Calculated properties

1. amorphous mixed oxide of indium, gallium and zinc in the atomic proportions 4:2:3, Ga atom (bonded to 5 O; 3.56 Å from the defect) at an O vacancy holding one H (charge +1; as H on metal; the missing O was bonded to 1 In, 1 Ga and 1 Zn; nearest metals Ga at 1.9 Å, Zn at 2.3 Å, In at 2.6 Å, Zn at 3.0 Å and In at 3.5 Å): LAK on r2SCAN geometries (remark: such values missed their lab check; a learned potential made the glass) ⁷¹Ga quadrupolar coupling constant C_Q 19.1 MHz
2. wurtzite ZnO (P63mc), C migration by the interstitial mechanism, path: the lowest for long-range travel within one plane, charge +2: r²SCAN (remark: not checked against measurements) activation energy for migration 0.97 eV
3. Ti(OEt)4 adsorbed on α-cristobalite SiO2(101) with 4.9 single silanols per nm², coverage 0.61 per nm², intact: rev-vdW-DF2//r2SCAN+rVV10 (remark: the same calculation in r2SCAN+rVV10 missed its lab check; counts from the monomer, though the vapour can be largely dimers) ΔE_ads (negative means binding) -1.23 eV
4. aminated (001) surface of monoclinic HfO2, with 3.8 bridging NH2 and 3.8 bridging OH per nm², etch step *Hf + *OH + HI(g) → *Hf-I + H2O(g) (HI turning OH into H2O), 1.06 nm² cell: RPBE//r2SCAN+rVV10 (remark: not checked against measurements; the surface is metastable, as it has a lower form) energy of adsorption before the reaction step (negative if bound) 0.18 eV
5. β-Ga2O3 (C2/m), Ga vacancy neighboring Al substituting for Ga, charge -1, spin 1, on the Ga site with 4 O at a mean 1.84 Å and the Ga site with 4 O at a mean 1.84 Å, about C2h symmetry, nucleus: Ga with 6 O at 1.92 to 2.11 Å, 3.46 Å from the atom with the most spin, mean of 2 alike: PBEsol on HSE06 geometries e²qQ/h for ⁶⁹Ga 12.7 MHz, Voronoi spin population of the atom -0.001 electrons
6. bare (111) face of copper, reaction toluidine → C7H8N* + H* (by N-H scission; toluidine = p-toluidine), 0.88 nm² cell: r2SCAN+rVV10 (remark: this method missed its lab check on barriers) ETS − EIS, with the adsorbed state as initial state (IS) 1.35 eV, apparent barrier (transition state vs. separated reactants) 0.03 eV
7. amorphous InGaZnO4 (cooled at 270 K/ps), O atom (bonded to 1 In, 1 Ga and 2 Zn at 1.84 to 2.52 Å), defect-free, quenched sample 5: r²SCAN (remark: such values missed their lab check; a learned potential made the glass) ¹⁷O C_Q -2.61 MHz, η (EFG) 0.58
8. amorphous Ga-Zn oxide (Ga:Zn = 5:1), O atom (bonded to 3 Ga at 1.88 to 1.96 Å), defect-free, quenched sample 2: r2SCAN with semicore states (remark: such values missed their lab check; a learned potential made the glass) ¹⁷O C_Q 6.08 MHz
9. amorphous Ta2O5 with 4.7 OH per 100 Å² of surface, Mo(C6H6)2 adsorbed, 1.27 nm² cell: optB88-vdW//r2SCAN+rVV10 (remark: not checked against measurements; a structure isn't fully relaxed; one patch of a glass that a learned potential made; the slab has a lower form) molecular ΔE_ads (negative for binding) -1.30 eV
10. interstitial oxygen impurity just beneath the (111) face of iridium, the most weakly bound atom of an adsorbed layer of 10.3 O atoms/nm² (6 per cell), with the others left on the surface, most stable site 2.15 to 4.3 Å deep: BEEF-vdW on rescaled rev-vdW-DF2 geometries (remark: the same calculation in rev-vdW-DF2 missed its lab check on pure metals) relative energy vs. surface O 2.99 eV
11. one Pt adatom on free-standing monolayer 1H-MoS2 with a 21.8° pentagon-heptagon tilt boundary containing S-S bonds, at its deepest site: r2SCAN+rVV10 d⊥ from the sheet mid-plane 0.00 Å, Bader charge on the Pt atom -0.09 e, atomic moment of platinum by Hirshfeld analysis 0.00 Bohr magnetons, total magnetic moment 0 Bohr magnetons, shortest platinum–sulfur distance 2.29 Å, shortest platinum–molybdenum distance 2.71 Å
12. SiFI3/RuSi(110) (CsCl-type, Ru/Si-terminated): RPBE//rev-vdW-DF2 (remark: the same calculation in rev-vdW-DF2 missed its lab check; some starts fell apart, so it may be short-lived) binding energy to the surface (negative if bound) 0.27 eV, formation energy relative to HF(g), SiH4(g), HI(g) and H2(g) -2.54 eV
13. bare Rh(111), surface Rh atom (bonded to 9 Rh, and to 2 C of the adsorbate; 0.2 Å above the adsorbate-free surface's top heavy atom) beside intact adsorbed C2H4, coverage 1.01 per nm²: RPBE ΔSCF on r2SCAN+rVV10 geometries Rh 3d5/2 core-level binding energy relative to EF (calibrated against one experimental peak) 307.24 eV, Rh 3d5/2 BE shift from the substrate signal 0.02 eV
14. perovskite LaLuO3, stress-free, space group Pnma, pseudocubic axes a ≤ b ≤ c, single domain at 0 K and fixed strain: GGA-PBEsol static εr (E ∥ a) 28.3, static permittivity in the b direction 28.3, static dielectric constant along c 36.1
15. gas-phase dissociative ionization e⁻ + YEtCl2 → YEtCl⁺ (rearranged) + Cl + 2 e⁻: B2GP-PLYP-D3(BJ)//ωB97X-D3(BJ) (remark: not checked against measurements) thermochemical threshold at 0 K 11.27 eV
16. O vacancy near the HfO2/SiO2/Si0.75Ge0.25(001) interface (Si0.75Ge0.25 strained to Si), 0.7 Å into the amorphous SiO2 from interface 1, the upper (001) face of Si0.75Ge0.25 against SiO2, total charge 0, reaction: Si-Si + H2 → Si-H + H-Si: r²SCAN (remark: one path at one site in one model; not checked against measurements) barrier height for the reverse reaction 2.35 eV
17. Si-I, interstitial N neighboring substitutional Bi, charge +2, Cs symmetry, local vibrational mode: the 3rd highest of 3, mostly of atoms other than the defect's N: r²SCAN kinetic energy fraction of the mode localized on a Si neighbor at 1.78 Å from the defect N 0.33, kinetic energy fraction of the mode localized on a Si neighbor at 1.74 Å from the defect N 0.27, kinetic energy fraction of the mode localized on a Si neighbor at 1.71 Å from the defect N 0.14, KE(defect N)/KE(mode) 0.03
18. adsorbed CH3CH2C on Co/Si-terminated CoSi(100): rev-vdW-DF2 (remark: this method missed its lab check) formation energy w.r.t. CH4(g) + H2(g) 2.24 eV
19. B2 MgHg, r2SCAN structure: HSE06 areal ballistic conductance for transport normal to the (001) plane 0.878 ×10¹⁵ S/m², areal ballistic conductance for transport normal to the (110) plane 0.939 ×10¹⁵ S/m², areal ballistic conductance for transport normal to the (111) plane 0.980 ×10¹⁵ S/m²
20. otherwise H-covered Si0.5Ge0.5(001)-2×1, strained to the lattice of Si (−2.0%), reaction SiH2Cl2(g) → SiH2Cl* + Cl* (dissociative adsorption; SiH2Cl goes to the Ge atom and Cl to the Si atom) at the two atoms of one dimer (bare Si and bare Ge), 2.36 nm² cell: r2SCAN+rVV10 (remark: one random arrangement of the alloy) ZPE(TS) − ZPE(adsorbed state) -0.01 eV, zero-point energy correction to the transition-state energy relative to the separated reactants 0.00 eV, ZPE contribution to the adsorption energy of the precursor state before reaction 0.01 eV, zero-point energy correction to the reaction energy from the separated reactants to the product 0.02 eV
21. reaction cyclo[CCCHCHCH]* → CCHCHCHC* on Al/Rh-terminated RhAl(110): rev-vdW-DF2 (remark: not checked against measurements) reaction energy with each species adsorbed separately 0.25 eV
22. Y/Al co-doped CaTiO3 perovskite (6 Y replacing Ca and 6 Al replacing Ti per 8 f.u.), one quasi-random cell, stress-free, space group Pm, pseudocubic axes a ≤ b ≤ c: PBEsol on r2SCAN+rVV10 geometries (remark: not checked against measurements) average Born effective charge of Al along the a axis 2.93 e, average Al Born charge Z* parallel to b 3.21 e, mean Z*cc(Al) 3.23 e, average Born effective charge of Ti along the a axis 6.39 e, average Ti Born charge Z* parallel to b 5.22 e, mean Z*cc(Ti) 4.85 e
23. gas-phase dissociative electron attachment e⁻ + MoCl(NCMe) → Mo(NCMe) + Cl⁻, NCMe: acetonitrile: PBE0-D3(BJ)//ωB97X-D3(BJ) (remark: not checked against measurements; a ground state's spin is unsure) thermochemical threshold at 0 K 0.98 eV
24. amorphous In-Ga-Zn oxide (In:Ga:Zn = 2:2:1), In atom (neighbours O at 2.12, 2.13, 2.18, 2.20 and 2.34 Å; H at 1.86 Å; nearest metal In at 3.04 Å; 1.86 Å from the defect) at interstitial H (charge -1; as H on metal; nearest metals In at 1.9 Å, In at 2.0 Å, Ga at 2.6 Å, Ga at 3.1 Å and In at 3.1 Å): LAK on r2SCAN geometries (remark: such values missed their lab check, which had only other elements; a learned potential made the glass; usually not the lowest form at this charge) ¹¹⁵In quadrupolar coupling constant C_Q -119 MHz, η (EFG) 0.36
25. Cl atom transfer from adsorbed AlBrCl to the Al-terminated Al3Ti(110) surface, leaving AlBr*: r2SCAN+rVV10//rev-vdW-DF2 (remark: this method puts whole depositions too far uphill) reaction energy with each species adsorbed separately 0.37 eV
26. epitaxial Au strained to the in-plane lattice of Mo(100), 1 monolayer: r2SCAN+rVV10 (remark: the slab's magnetism may be an artefact) work function 4.98 eV, min. distance, first deposited layer to substrate molybdenum atoms 2.84 Å, net Bader charge per atom of the first layer -0.49 e, magnitude of the Hirshfeld spin moment per top-layer atom 0.02 Bohr magnetons, surface d-band center vs. EF, top layer -3.93 eV
27. 3-hexyne adsorbed on Co(0001), with a full layer of H in fcc hollows, coverage 1.19 per nm², reacted: C6H12 (with H2 from the surface, unbound): rev-vdW-DF2 (remark: not checked against measurements; other products may be lower) E_ads for reactive adsorption from the gas phase (negative if exothermic) -1.61 eV
28. methanol vapor adsorbed on unpassivated Al(111), coverage 0.91 per nm², intact: r2SCAN+rVV10 E_def(surface) 0.07 eV, deformation energy of the adsorbate 0.03 eV, interaction energy between the distorted adsorbate and distorted surface -0.67 eV, change in nonlocal dispersion energy on adsorption -0.16 eV, ΔZPE_ads 0.04 eV, ω_max of the adsorbate (harmonic) 3620 cm⁻¹
29. amorphous mixed oxide of indium, gallium and zinc in the atomic proportions 1:2:1, Ga atom (bonded to 5 O at 1.86 to 2.06 Å), defect-free, quenched sample 1: HSE06 on r2SCAN geometries (remark: such values missed their lab check; a learned potential made the glass) ⁷¹Ga quadrupolar coupling constant C_Q -11.7 MHz
30. In-Zn-O in the amorphous phase (In:Zn at. ratio 1:3), O atom (bonded to 2 In and 2 Zn; 3.50 Å from the defect) at an O vacancy (charge +2; the missing O was bonded to 1 In and 3 Zn; nearest metals Zn at 2.1 Å, In at 2.2 Å, Zn at 2.3 Å, Zn at 2.4 Å and In at 3.4 Å): HSE06 on r2SCAN geometries (remark: such values missed their lab check; a learned potential made the glass; includes a lasting rearrangement of the glass) ¹⁷O C_Q -2.39 MHz
31. the aqueous equilibrium [Cu(H2O)4]⁺ + Br⁻ ⇌ [CuBr(H2O)3] + H2O: ωB97M-V/C-PCM//B3LYP-D4 with no outer waters (remark: the same calculation in ωB97M-V/SMD missed its lab check) common logarithm of the equilibrium binding constant at 25 °C 7.5
32. single gas-phase pair of neutral He and F atoms, lowest electronic state found: scalar-relativistic r2SCAN energy of the HOMO with the atoms 0.6 Å apart -3.23 eV, energy of the HOMO with the atoms 0.7 Å apart -3.33 eV, energy of the HOMO with the atoms 0.8 Å apart -3.75 eV, energy of the HOMO with the atoms 0.9 Å apart -4.93 eV, energy of the HOMO with the atoms 1 Å apart -6.62 eV, energy of the HOMO with the atoms 1.1 Å apart -8.26 eV